{"compound": "amorphous indium-zinc oxide (5:1 In:Zn)", "system": "O atom (bonded to 3 In and 1 Zn; 3.04 Å from the defect) at an O vacancy holding two H (charge +2; as one H on metal and a hydroxyl; the missing O was bonded to 2 In and 1 Zn; nearest metals Zn at 1.9 Å, In at 2.3 Å, In at 2.5 Å, Zn at 2.7 Å and In at 3.4 Å)", "method": "LAK on r²SCAN geometries", "remark": "such values missed their lab check; a learned potential made the glass", "¹⁷O C_Q [MHz]": 2.68}
{"compound": "TiSi2", "space_group": "Fddd", "system": "vacancy-mediated migration of potassium, substituting for Si, as a complex with a vacant Si site, axes ordered a < b < c", "method": "optB86b-vdW on r²SCAN geometries", "remark": "not checked against measurements; activation energies built on it missed their lab check", "migration barrier E_m (∥ [1-10]) [eV]": 1.87, "E_m (3D), upper bound [eV]": 1.87, "highest transition-state energy among the impurity hops, referenced to the ground-state impurity–vacancy complex [eV]": 1.58}
{"compound": "wurtzite GaN", "system": "O_N-Li_Ga pair, charge 0, spin 1/2, about Cs symmetry, nucleus: Ga with 4 N at 1.94 to 1.95 Å, 4.38 Å from the atom with the most spin, mean of 2 alike", "method": "PBEsol on HSE06 geometries", "remark": "the isotropic part lacks core polarization", "gallium-69 contact hyperfine constant [MHz]": -9.40, "⁶⁹Ga anisotropic hyperfine parameter b (A∥ = a + 2b) [MHz]": 0.98}
{"compound": "diffusion of the pair of substitutional Mn and a vacancy on Al sites along the Σ3 (111)[1-10] symmetric tilt grain boundary in CsCl-type IrAl", "method": "GGA-PBEsol", "remark": "not checked against measurements", "[1-10] migration barrier [eV]": 1.28, "[11-2] migration barrier [eV]": 1.28, "minimum migration barrier over directions, relative to the bulk value [eV]": -1.83, "migration barrier in the easiest direction minus the bulk's, plus the segregation energy [eV]": 0.01}
{"compound": "RhSi", "space_group": "Pnma", "system": "diffusion of interstitial bromine, kick-out configuration with Br in place of Si at the energy minimum, transport along the fastest axis [010], HBr/H2 atmosphere with 1 bar of each gas, hypothetical dilute solution with no compound forming", "method": "RPBE + harmonic transition-state theory on rescaled r²SCAN geometries and vibrations", "remark": "not checked against measurements; the lowest interstitial has a host atom off its site, which may take a high barrier to reach; the small cell strains the interstitial, raising its energy; the small cell strains the saddle, raising its energy; a lower path may have been missed", "common logarithm of the permeability coefficient in atoms per metre per second at 100 °C": -91.7, "common logarithm of the permeability coefficient in atoms per metre per second at 400 °C": -43.3, "common logarithm of the permeability coefficient in atoms per metre per second at 800 °C": -20.8}
{"compound": "HfZrO4", "space_group": "Pc", "system": "N_i center, spin magnetic moments of 1 and 0 μB in charge states +4 and +3, respectively, metastable in charge state +4", "method": "HISS", "remark": "one charge is never the lowest (negative U); such values missed their lab check", "E_em for electron capture at q = +4 (vertical, if radiative) [eV]": 4.38}
{"compound": "gas-phase dissociation PtF(acac) → Pt(acac) + F", "system": "acac: acetylacetonato", "method": "r²SCAN-D4//ωB97X-D3(BJ)", "remark": "not checked against measurements", "0 K bond dissociation energy [eV]": 4.67}
{"compound": "beta-Si3N4", "system": "C_Si center, spin magnetic moments of 1 and 0 μB in charge states -1 and -2, respectively", "method": "DD-r²SCAN", "remark": "one charge is never the lowest (negative U)", "charge-state transition level (−1/−2) referenced to the VBM [eV]": 4.89, "charge-state transition level (−1/−2) under the CBM [eV]": 2.06}
{"compound": "H⁺ bonded to N at the 180° (21-30) domain wall in wurtzite AlN", "system": "IDB* domain wall, kink-to-kink distance 2½ cells, step carried by the kinks already present, charge state q = +1, planar defect density of 1 per 123 Å² of wall", "method": "HSE06 on r²SCAN+rVV10 geometries", "remark": "not checked against measurements; a lower path may be missing; uncorrected for its images' field, which can attract the wall", "easier-direction activation barrier for a domain-wall step across the defect [eV]": 0.977, "energy barrier for the domain wall to step through the defect in the harder direction [eV]": 0.978, "overall activation energy for the domain wall to cross the defect, easier direction [eV]": 2.037, "overall activation energy for the domain wall to cross the defect, harder direction [eV]": 2.099}
{"compound": "Si", "space_group": "Fd-3m", "system": "O on Si's site at the Lomer edge dislocation, Burgers vector 1/2⟨110⟩, line along ⟨110⟩, glide plane (001), core structure: 5/7 ring, one defect per 15.4 Å of line", "method": "HSE06 on r²SCAN geometries", "remark": "the same calculation in r2SCAN missed its lab check; the crystal between the cell's cores is strongly sheared", "defect–dislocation binding energy at E_F = E_V + 0.23 eV, positive for attraction [eV]": 1.71, "defect–dislocation binding energy at E_F = E_V + 0.93 eV, positive for attraction [eV]": 1.59}
{"compound": "Re", "space_group": "P6_3/mmc", "system": "freestanding 1.34-nm-thick (0001)-oriented thin film, conduction along [11-20] at 300 K, 6 atomic planes thick", "method": "PBEsol + non-self-consistent spin-orbit coupling on rescaled r²SCAN geometries", "remark": "not checked against measurements", "Sharvin conductance per width G_Sh/W at a Fermi-level offset of -0.2 eV [G₀/nm]": 21.8, "Sharvin conductance per width G_Sh/W at a Fermi-level offset of -0.1 eV [G₀/nm]": 21.2, "Sharvin conductance per width G_Sh/W at a Fermi-level offset of +0.1 eV [G₀/nm]": 17.1, "Sharvin conductance per width G_Sh/W at a Fermi-level offset of +0.2 eV [G₀/nm]": 16.0}
{"compound": "reaction 2 Ta(CH3)3Cl2(g) + 13/4 [AlH(CH3)2]2(g) → Ta2Al(s) + 3/2 Al(CH3)3(g) + 4 Al(CH3)2Cl(g) + 13/2 CH4(g)", "method": "rev-vdW-DF2", "remark": "this method missed its lab check, putting depositions too far uphill", "ΔE_elec of reaction [eV]": -5.49, "reaction free energy at 200 °C with each gas at 1 bar [eV]": -9.33, "reaction free energy at 300 °C with each gas at 1 bar [eV]": -10.19, "reaction free energy at 400 °C with each gas at 1 bar [eV]": -11.01}
{"compound": "Ag at the coincidence interface of Mo(110) with N-terminated wurtzite AlN(000-1)", "system": "one solute atom per 0.84 nm², matched at 6:5 surface cells, rotated by 19.5°, AlN strained by 1.4% and -0.6%", "method": "r²SCAN", "remark": "not checked against measurements; an idealized interface, with no sites tried inside the AlN; includes a transfer of charge that parted faces wouldn't have", "surface segregation energy, substitutional solute in bulk Mo to the AlN fracture surface, negative if bound [eV]": -1.95}
{"compound": "amorphous La2O3", "system": "reaction La-O + NH3 → La-NH2 + H-O of one molecule with one La-O bond, at one 2.46 Å bond picked as typical, with the attacked La bonded to 7 O, and the leaving O to 4 La at angles of 104°, 106° and 135° to the bond", "method": "r²SCAN+rVV10", "remark": "barely checked against measurements; a learned potential made the glass; other bonds change too; probably about 0.2 eV too low, to judge by coupled cluster on molecules; the search is unsure in glasses with a metal; includes the molecule's move from another atom, where it may react more easily; the attacked bond doesn't fully break", "E_TS − E(lowest state of the molecule beside the bond) [eV]": 1.15}
{"compound": "zinc-blende GaP", "space_group": "F-43m", "system": "N on P's site next to Si on Ga's site, charge 0, spin 1/2, about Cs symmetry, nucleus: Ga with 4 P at 2.36 to 2.38 Å, 7.37 Å from the atom with the most spin, mean of 2 alike", "method": "PBEsol on HSE06 geometries", "remark": "probably depends on the cell's size", "spin density integrated over the atom's Voronoi cell [electrons]": 0.016}
{"compound": "amorphous indium-zinc oxide (1:5 In:Zn)", "system": "O atom (neighbours Zn at 1.84 Å (which has 4 O), Zn at 1.98 Å (4 O), Zn at 2.05 Å (5 O), In at 2.16 Å (6 O)), defect-free, melt-quenched sample 3, broadened by 1 eV, energy scale aligned to the experimental peak of ZnO", "method": "r²SCAN with a full core hole", "remark": "such values missed their lab check; a learned potential made the glass", "oxygen K-edge XAS onset (0.25 Mb cross-section threshold) [eV]": 531.95, "absorption-weighted mean photon energy ⟨E⟩ at the O K edge from 528 to 548 eV [eV]": 538.96, "energy of the 1st of 4 peaks in the oxygen K-edge X-ray absorption spectrum [eV]": 533.7, "O K-edge absorption peak energy (2nd of 4 peaks) [eV]": 537.6, "O K-edge photoabsorption peak location (no. 3 of 4) [eV]": 540.9, "location of the 4th of 4 maxima in the O K-edge absorption cross-section [eV]": 545.2}
{"compound": "ZrSi2", "space_group": "Cmcm", "system": "vacancy-mediated migration of nickel, replacing Zr, paired with a vacancy on the Zr sublattice, axis lengths c < a < b", "method": "r²SCAN", "Bader charge on Ni in the most stable configuration [e]": -1.24, "local magnetic moment on Ni in the most stable configuration [μ_B]": 0, "ΔV_rel (ground state) [Å³]": -8.1, "d_min(Ni-Si) in the lowest-energy configuration [Å]": 2.19}
{"compound": "bilayer of α-In2Se3-type Al2Te3 (fourfold side down) sliding from AbBcA BcCaB to AbBcA CaAbC stacking", "system": "sites labeled bottom to top, uppercase for anions and lowercase for cations", "method": "DFT-LDA", "remark": "not checked against measurements; rough, as the gap is nearly or fully closed", "change in the electrostatic potential rise from the vacuum below to the vacuum above [mV]": 27.1, "switchable out-of-plane polarization P_2D (half the absolute change in dipole per area) [pC/m]": 0.120, "peak interlayer shear stress (out of AbBcA BcCaB stacking) [MPa]": 381}
{"compound": "the gas-phase ligand exchange TaH2F3 + AlH3 → TaH3F2 + AlH2F", "method": "collision-limit rate theory on r²SCAN-D4//ωB97X-D3(BJ)", "remark": "not checked against measurements; no saddle was found, and the real rate may be far lower; the pair may be trapped as a complex", "log10 k_∞ at 100 °C (upper limit, k_∞ in cm³ molecule⁻¹ s⁻¹)": -9.4, "log10 k_∞ at 200 °C (upper limit, k_∞ in cm³ molecule⁻¹ s⁻¹)": -9.3, "log10 k_∞ at 300 °C (upper limit, k_∞ in cm³ molecule⁻¹ s⁻¹)": -9.3, "log10 k_∞ at 400 °C (upper limit, k_∞ in cm³ molecule⁻¹ s⁻¹)": -9.3}
{"compound": "TaB2", "space_group": "P6/mmm", "system": "diffusion of interstitial carbon, fastest diffusion direction, in the (001) plane, p(CH4) = p(H2) = 1 bar, assuming a dilute solution and no compound formation", "method": "r²SCAN + harmonic transition-state theory", "remark": "not checked against measurements; the real crystal is probably full of vacancies, unlike this ideal one", "common logarithm of the permeability coefficient in atoms per metre per second at 100 °C": -70.0, "common logarithm of the permeability coefficient in atoms per metre per second at 400 °C": -26.6, "common logarithm of the permeability coefficient in atoms per metre per second at 800 °C": -6.2}
{"compound": "Mo3Si", "space_group": "Pm-3n", "system": "one Cl atom captured by the Mo monovacancy, Cl neighboring 6 Mo and 3 Si, vacancy creation included, reference states: Cl2(g) for added Cl, elemental molybdenum for removed Mo", "method": "r²SCAN+rVV10 on rescaled r²SCAN geometries", "remark": "not checked against measurements", "E_sol (no ZPE) [eV]": 3.89, "ZPE-corrected solution energy (ZPE from r2SCAN) [eV]": 3.92}
{"compound": "luzonite-type Ga3AlAs4", "system": "N_i center, ordered alloy", "method": "DD-RSH-CAM", "remark": "a lower state may be missing; this method missed its lab check", "charge-state transition level (+1/0) referenced to the VBM [eV]": 0.13, "charge-state transition level (+1/0) under the CBM [eV]": 1.76, "charge-state transition level (0/−1) referenced to the VBM [eV]": 0.88, "charge-state transition level (0/−1) under the CBM [eV]": 1.01}
{"compound": "ZrB2", "space_group": "P6/mmm", "system": "vacancy-mediated migration of rhodium, replacing zirconium, with a zirconium-site vacancy as its partner", "method": "PBEsol on r²SCAN geometries", "remark": "the same calculation in r2SCAN missed its lab check; may not be converged with the cell's size", "activation energy for diffusion with a frozen-in vacancy concentration [eV]": 4.38}
{"compound": "BiSbTe3", "space_group": "P2/m", "system": "H_Te center, ordered alloy, 2n site with mixed 1 Sb / 2 Bi coordination, mean neighbour distance 3.04 Å", "method": "r²SCAN+rVV10 with HSE06 band edges", "remark": "an unsure finite-size correction; a lower state may be missing; spin-orbit coupling matters here, and is left out; a charge may not be stable; this method missed its lab check", "charge-state transition level (+1/−1) referenced to the VBM [eV]": 0.40, "charge-state transition level (+1/−1) under the CBM [eV]": 0.21}
{"compound": "Si2N2O", "space_group": "Cmc2_1", "system": "(110) cleavage, sinoite-type structure, a > b > c", "method": "r²SCAN", "remark": "this method missed its lab check; leaves out plastic flow and lattice trapping", "minimum Griffith mode-I fracture toughness over crack-front directions [MPa m^0.5]": 0.98, "Griffith fracture toughness K_Ic (max. over crack front orientations) [MPa m^0.5]": 1.02}
{"compound": "shorted MIM capacitor with a wurtzite AlN(0001) dielectric and Pt(111) electrodes", "system": "8 cation planes thick, fcc Pt strained to fit the film, abrupt single-domain model, with 1/3 H added for each outermost cation at its top interface, polarized away from the top interface", "method": "PBEsol with a finer k-mesh on r²SCAN+rVV10 geometries", "remark": "not checked against measurements; an electrode reconstructed; an electrode reconstructed in the reference capacitor; includes any change in the interface's reconstruction", "energy of H addition to the stoichiometric interface, relative to H2 at 0 K, uncorrected [eV per H added]": -0.69}
{"compound": "solid W(C12H21N2)2(NtBu)O (C12H21N2 has SMILES Cc1c(C(C)(C)C)n[n-]c1C(C)(C)C)", "system": "molecular crystal, space group P-1, 4 formula units per primitive cell, hypothetical packing copied from the Mo analogue", "method": "PBE0-D4//rev-vdW-DF2", "remark": "the same calculation in rev-vdW-DF2 missed its lab check on differences between like compounds", "static-lattice sublimation energy [kJ mol⁻¹]": 136.9, "heat of sublimation at 298 K (approximated as static energy − 2RT) [kJ mol⁻¹]": 131.9, "D4 dispersion contribution to the static sublimation energy [kJ mol⁻¹]": 162.4}
{"compound": "4H-SiC", "space_group": "P63mc", "system": "Mn on Si's site, 4H polytype, quasi-cubic (k) Si site, charge -1, 4 unpaired electrons, no free-carrier scattering, 1e20 defects/cm³, 300 K, relaxation-time approximation", "method": "r²SCAN + T-matrix and Boltzmann transport", "remark": "this method missed its lab check on dopants that give free carriers; the defect's scattering is probably a little low; leaves out scattering by the defect's spin or reorientation; rough, as its electronic state depends on the k-points; sensitive to a small gap between the defect's levels", "frequency at which the cumulative κ_L reaches 50% of its total [THz]": 2.5, "phonon mean-free-path threshold below which 50% of heat conduction occurs [nm]": 1800}
{"compound": "Ti2N", "space_group": "P4_2/mnm", "system": "Cl_i center, most stable, Cl-for-N kick-out, Cl surrounded by 6 Ti, host N relaxed off lattice sites, μ_Cl from HCl with loss of H2", "method": "r²SCAN", "remark": "not checked against measurements; the lowest interstitial has a host atom off its site, which may take a high barrier to reach; in the undisturbed crystal it would dissolve less, bind to vacancies more strongly and perhaps move faster", "E_sol (no ZPE) [eV]": 2.54, "dissolution energy including zero-point vibrational energy [eV]": 2.56}
{"compound": "hafnon (HfSiO4)", "system": "Y_Hf-P_Si pair, charge +1, spin 1/2, about Cs symmetry, nucleus: O with 1 Si at 1.63 Å and 2 Hf at 2.13 to 2.26 Å, 2.7 Å from the atom with the most spin, mean of 2 alike", "method": "HSE", "l = 1 component of the spin population in the atom's PAW sphere [electrons]": 0.037}
{"compound": "amorphous indium gallium zinc oxide with an atomic ratio of In:Ga:Zn = 1:3:2", "system": "O atom (bonded to 1 In and 2 Zn at 1.92 to 2.05 Å), defect-free quenched configuration #6", "method": "r²SCAN", "remark": "such values missed their lab check; a learned potential made the glass", "¹⁷O C_Q [MHz]": 4.73, "quadrupolar asymmetry parameter η_Q": 0.12}
{"compound": "bare Co(0001)", "system": "etch step SF6(g) → F (on 3 Co) + SF5 (on 2 Co), where the SF5 is held only through its F, with no bond from its S to the surface (SF6 breaking its S-F bond), 0.84 nm² cell", "method": "RPBE//r²SCAN+rVV10", "remark": "not checked against measurements; a lower path may exist", "activation energy from the adsorbed state [eV]": 0.50, "energy of the TS referenced to the separated reactants [eV]": 0.68, "E_a,rev [eV]": 2.30, "max_(i<j) (E_j − E_i) along the reaction path [eV]": 0.68}